Calculated properties

formula & symmetry & system & functional & result \\
\hline
monoclinic BeZnSTe & No. 8 & - & HSE06@PBE & calculated minimum direct energy gap 2.655 eV \\
hexagonal ThHg$_{2}$ & No. 194 & (11$\bar{2}$0) surface, slab thickness = 7.2 Å & r2SCAN meta-GGA & work function 4.08 eV \\